Formula, Space group, Case, Theory, Remark, Result, measured
Sr₃Ga₃Ge₂SbO₁₄, "P321, trigonal", "(0001) biaxial strain, ε = +1.5%", r²SCAN, -, "wavenumber of the lowest-lying optical phonon at the Brillouin zone centre (negative if imaginary) 45.33 1/cm; relative permittivity ε_r (electronic contribution, averaged over directions) 3.235; mean long-wavelength refractive index 1.799; refractive index difference n_e − n_o 0.012", -
In₂AlBAs₄, "Amm2, orthorhombic", "(001) biaxial strain, ε = +0.75%", GGA-PBEsol, -, wavenumber of the lowest-lying optical phonon at the Brillouin zone centre (negative if imaginary) 42.79 1/cm, -
NbHfCN, "R3m, rhombohedral", -, GGA-PBEsol, -, wavenumber of the lowest-lying optical phonon at the Brillouin zone centre (negative if imaginary) 139.3 1/cm, -
KBiHf₂O₆, "P4mm, tetragonal", -, GGA-PBEsol, -, wavenumber of the lowest-lying optical phonon at the Brillouin zone centre (negative if imaginary) -61.49 1/cm, -
SnAs₄Se₇, "P3̄m1, trigonal", -, rVV10, -, wavenumber of the lowest-lying optical phonon at the Brillouin zone centre (negative if imaginary) -41.28 1/cm, -
In₂GaAlSb₄, "Cm, monoclinic", -, r²SCAN, -, wavenumber of the lowest-lying optical phonon at the Brillouin zone centre (negative if imaginary) 39.19 1/cm, -
Li₃TaTe₄, "P4̄3m, cubic", -, GGA-PBEsol, -, "wavenumber of the lowest-lying optical phonon at the Brillouin zone centre (negative if imaginary) 26.94 1/cm; relative permittivity ε_r (electronic contribution, averaged over directions) 4.400; mean long-wavelength refractive index 2.098; refractive index difference n_e − n_o 0.000", -
TaW₃Si₈, "Pmmm, orthorhombic", -, MACE-MPA-0 (machine-learned potential), -, wavenumber of the lowest-lying optical phonon at the Brillouin zone centre (negative if imaginary) 112.1 1/cm, -
AgHg₂InTe₄, "I4̄2m, tetragonal", -, GGA-PBEsol, -, "wavenumber of the lowest-lying optical phonon at the Brillouin zone centre (negative if imaginary) 25.21 1/cm; lattice thermal conductivity at 300 K, averaged over x, y and z 1.563 W/mK; lattice contribution to the thermal conductivity normal to the c axis at 300 K 1.639 W/mK; lattice thermal conductivity in the c direction at 300 K 1.411 W/mK; lattice thermal conductivity (κ_xx + κ_yy + κ_zz)/3 at 300 K with one isotope per element 1.567 W/mK", -
R-Nb₂O₅, "C2/m, monoclinic", "+2% uniaxial deformation along [010], cell otherwise fixed", r²SCAN, -, "wavenumber of the lowest-lying optical phonon at the Brillouin zone centre (negative if imaginary) 122.1 1/cm; relative permittivity ε_r (electronic contribution, averaged over directions) 4.748; mean long-wavelength refractive index 2.179", "unstrained Nb2O5 (B, C2/c): refractive index = 2.64 (at 632.8 nm)"
HfTi₂Te₆, "P3̄1m, trigonal", "(0001) biaxial strain, ε = -2%", rVV10, -, wavenumber of the lowest-lying optical phonon at the Brillouin zone centre (negative if imaginary) 68.06 1/cm, -
Sr₂AlTaO₆, "I4/m, tetragonal", lattice parameters set to Sr₂AlBiO₆ values, GGA-PBEsol, -, wavenumber of the lowest-lying optical phonon at the Brillouin zone centre (negative if imaginary) 55.68 1/cm, -
2H-SnS2, P-3m1, +1.5% shear strain between [0001] and [11-20], LDA, doubtful: it relaxed to a cell whose proportions differ from the given one's by over 8%, wavenumber of the lowest-lying optical phonon at the Brillouin zone centre (negative if imaginary) 205.4 1/cm, -
HfTi4S4Se6, P3m1, "-3.6% uniaxial strain along [1-100], other dimensions held", rVV10, -, wavenumber of the lowest-lying optical phonon at the Brillouin zone centre (negative if imaginary) 15.68 1/cm, -
NbNi₂, "P6/mmm, hexagonal", P = 12 GPa, GGA-PBEsol, doubtful, wavenumber of the lowest-lying optical phonon at the Brillouin zone centre (negative if imaginary) -31.51 1/cm, -
MoWSi₂C₄, "P3m1, trigonal", -, r²SCAN, -, wavenumber of the lowest-lying optical phonon at the Brillouin zone centre (negative if imaginary) 77.07 1/cm, -
Cd₄Zn₃S₅Te₂, "R3m, rhombohedral", "(0001) biaxial strain, ε = +0.5%", PET-OMat-S+D3(BJ) (machine-learned potential), -, wavenumber of the lowest-lying optical phonon at the Brillouin zone centre (negative if imaginary) 16.04 1/cm, -
InSb2Te, P-1, -0.5% biaxial strain in the (010) plane, GGA-PBEsol, -, wavenumber of the lowest-lying optical phonon at the Brillouin zone centre (negative if imaginary) 35.77 1/cm, -
RhIr2Mg3, P4/mmm, -, GGA-PBEsol, -, wavenumber of the lowest-lying optical phonon at the Brillouin zone centre (negative if imaginary) 93.70 1/cm, -
In₂SnSTe₂, "P3m1, trigonal", -, HISS, -, wavenumber of the lowest-lying optical phonon at the Brillouin zone centre (negative if imaginary) 31.89 1/cm, -
BaAl₂S₄, "I422, tetragonal", -, optB88-vdW, -, wavenumber of the lowest-lying optical phonon at the Brillouin zone centre (negative if imaginary) 36.60 1/cm, -
ScSbO₄, "C2/m, monoclinic", -, r²SCAN, -, "wavenumber of the lowest-lying optical phonon at the Brillouin zone centre (negative if imaginary) 104.3 1/cm; relative permittivity ε_r (electronic contribution, averaged over directions) 3.654; mean long-wavelength refractive index 1.911", -
CaPdSi, "P4/nmm, tetragonal", -, MACE-MPA-0 (machine-learned potential), -, wavenumber of the lowest-lying optical phonon at the Brillouin zone centre (negative if imaginary) 85.77 1/cm, -
WNi4, R-3m, on the lattice of WPd4, GGA-PBEsol, -, wavenumber of the lowest-lying optical phonon at the Brillouin zone centre (negative if imaginary) 41.03 1/cm, -